Computed values

FePt2Ni (No. 123) | DFT-PBEsol | a: 3.812 Å | c: 3.634 Å; vs measured: a = 3.871, c = 3.635 Å (ferronickelplatinum)